Calculated properties

W2MoGeC4 (P3m1) (+1% (11-20) biaxial strain, out-of-plane dimension fixed) was studied in PET-OMat-S (machine-learned potential), where its E_strain equals 3.873 meV per atom and its average of the two in-plane principal stresses (tension taken as positive) equals 4.778 GPa.
Within r2SCAN meta-GGA, InAl3As4 (P-43m) (+1.6% uniaxial strain along [001]) is found to have an E_strain of 1.416 meV per atom and an applied uniaxial stress (σ > 0 for tension) of 1.203 GPa.
ordered GaP0.8Sb0.2 (Imm2) (biaxially strained by +0.5% in the (100) plane) was studied in r2SCAN meta-GGA, where its E_strain equals 0.614 meV per atom and its average of the two in-plane principal stresses (tension taken as positive) equals 0.888 GPa.
Within PET-OMAD-S+D3(BJ) (machine-learned potential), strontium stannate (SrSnO3) (Imma) ([001]–[100] shear strain: +2.25%) is found to have an E_strain of 1.101 meV per atom and a shear stress τ of 1.301 GPa.
ordered Hg0.4Zn0.6S0.4Te0.6 (R3m) ([1-100]–[11-20] shear strain: +4.5%) was studied in PET-OMAD-S (machine-learned potential), where its E_strain equals 3.392 meV per atom and its shear stress τ equals 0.893 GPa.
ThCr2Si2-type SrRh2As2 (+1.2% axial strain in the [001] direction) was studied in CHGNet 0.3.0 (machine-learned potential), where its E_strain equals 0.283 meV per atom and its applied uniaxial stress (σ > 0 for tension) equals 0.363 GPa.
Within r2SCAN meta-GGA, ordered Sc0.5Al0.5N (P-4m2) (biaxially strained by +1% in the (110) plane) is found to have an E_strain of 1.196 meV per atom and an average of the two in-plane principal stresses (tension taken as positive) of 1.607 GPa.
Mg2AgGaSe4 (I-42m) ([100]–[001] shear strain: +3.38%) was studied in r2SCAN meta-GGA, where its E_strain equals 2.255 meV per atom and its shear stress τ equals 0.836 GPa.
MgZn2O3 (P3m1) (+3% biaxial strain in the (0001) plane) was studied in DFT-LDA, where its E_strain equals 16.98 meV per atom and its average of the two in-plane principal stresses (tension taken as positive) equals 7.850 GPa.
H4PbNCl3 (R3) (+2.25% shear strain between [1-100] and [0001]) was studied in r2SCAN meta-GGA, where its E_strain equals 0.327 meV per atom and its shear stress τ equals 0.233 GPa.
TiSi2C3 (I-4m2) (+1.5% axial strain in the [001] direction) was studied in r2SCAN meta-GGA, where its E_strain equals 2.101 meV per atom and its applied uniaxial stress (σ > 0 for tension) equals 4.114 GPa.
Within SevenNet-0+D3(BJ) (machine-learned potential), Sr2CAs2ClBr (Cm) (-0.5% uniaxial strain along [010]) (remark: doubtful: it relaxed to a cell whose proportions differ from the given one's by over 8%) is found to have an E_strain of -0.002 meV per atom and an applied uniaxial stress (σ > 0 for tension) of 0.012 GPa.
KAg3ZrSe4 (P-43m) (uniaxial [110] strain of +1.6%, laterally clamped) was studied in PET-OMat-S (machine-learned potential), where its E_strain equals 0.906 meV per atom and its applied uniaxial stress (σ > 0 for tension) equals 0.568 GPa.
cubic boron phosphide (-3.6% (111) biaxial strain, out-of-plane dimension fixed) was studied in PET-MAD-S 1.6 (machine-learned potential), where its E_strain equals 47.07 meV per atom and its average of the two in-plane principal stresses (tension taken as positive) equals -19.46 GPa.
ordered W0.5Mo0.5S1.5Se0.5 (P3m1) (+2.4% axial strain in the [0001] direction) was studied in DFT-LDA, where its E_strain equals 1.082 meV per atom and its applied uniaxial stress (σ > 0 for tension) equals 1.030 GPa.
LaGaSe2 (P21) (+1% biaxial strain in the (001) plane) was studied in r2SCAN meta-GGA, where its E_strain equals 1.881 meV per atom and its average of the two in-plane principal stresses (tension taken as positive) equals 1.174 GPa.
Cu3AgCl4 (I-42m) (+1.6% biaxial strain in the (001) plane) was studied in GFN1-xTB (tight binding), where its E_strain equals 1.152 meV per atom and its average of the two in-plane principal stresses (tension taken as positive) equals 0.520 GPa.
α-zinc diphosphide (P43212) (-1.5% axial strain in the [001] direction) was studied in PET-OMat-S (machine-learned potential), where its E_strain equals 1.329 meV per atom and its applied uniaxial stress (σ > 0 for tension) equals -1.413 GPa.
Within r²SCAN+D3(BJ), ordered InTe0.25Se0.5S0.25 (Cm) (biaxially strained by -1.5% in the (100) plane) is found to have an E_strain of 3.595 meV per atom and an average of the two in-plane principal stresses (tension taken as positive) of -1.289 GPa.
dicalcium cuprate (Ca2CuO3) (Immm) (+2% (100) biaxial strain, out-of-plane dimension fixed) was studied in CHGNet 0.3.0 (machine-learned potential), where its E_strain equals 8.561 meV per atom and its average of the two in-plane principal stresses (tension taken as positive) equals 5.163 GPa.
Within vdW-DF2, TiNiGe (Pnma) (+2% uniaxial strain along [010]) is found to have an E_strain of 2.424 meV per atom and an applied uniaxial stress (σ > 0 for tension) of 2.624 GPa.
Within r2SCAN meta-GGA, cubic zinc peroxide (biaxially strained by +1% in the (110) plane) is found to have an E_strain of 1.631 meV per atom and an average of the two in-plane principal stresses (tension taken as positive) of 2.691 GPa.
sphalerite (zinc sulfide) (biaxially strained by -0.5% in the (111) plane) was studied in PET-OMat-S (machine-learned potential), where its E_strain equals 0.473 meV per atom and its average of the two in-plane principal stresses (tension taken as positive) equals -0.755 GPa.
zinc-blende beryllium sulfide (F-43m) (biaxially strained by -1% in the (111) plane) was studied in DFT (PBEsol), where its E_strain equals 2.143 meV per atom and its average of the two in-plane principal stresses (tension taken as positive) equals -2.405 GPa.
Within r2SCAN meta-GGA, α-tin monosulfide (biaxially strained by +2% in the (100) plane) is found to have an E_strain of 4.230 meV per atom and an average of the two in-plane principal stresses (tension taken as positive) of 1.308 GPa.
Within SCAN, SnSi5 (P3m1) (biaxially strained by +3% in the (0001) plane) is found to have an E_strain of 23.96 meV per atom and an average of the two in-plane principal stresses (tension taken as positive) of 5.458 GPa.
Within PET-OMAD-S (machine-learned potential), BaSrAgBi (F-43m) (+4.5% (111) biaxial strain, out-of-plane dimension fixed) is found to have an E_strain of 27.52 meV per atom and an average of the two in-plane principal stresses (tension taken as positive) of 2.626 GPa.
In2AlBN4 (I-4) (uniaxial [110] strain of +2%, laterally clamped) was studied in DFT (PBEsol), where its E_strain equals 4.449 meV per atom and its applied uniaxial stress (σ > 0 for tension) equals 6.743 GPa.
Within PET-OMat-S (machine-learned potential), V5Ni (P2/m) (biaxially strained by +1.5% in the (001) plane) is found to have an E_strain of 4.145 meV per atom and an average of the two in-plane principal stresses (tension taken as positive) of 3.423 GPa.
Within DFT (PBEsol), Ga4NP2As (Cm) (biaxially strained by +1.2% in the (001) plane) is found to have an E_strain of 2.695 meV per atom and an average of the two in-plane principal stresses (tension taken as positive) of 1.958 GPa.
Within vdW-DF3-opt1, hcp aluminum (P63/mmc) (-1.6% axial strain in the [0001] direction) (remark: doubtful) is found to have an E_strain of 1.114 meV per atom.
Within MACE-MPA-0 (machine-learned potential), ordered ZnS0.4Se0.6 (Imm2) (-2.4% axial strain in the [010] direction) is found to have an E_strain of 3.259 meV per atom and an applied uniaxial stress (σ > 0 for tension) of -1.967 GPa.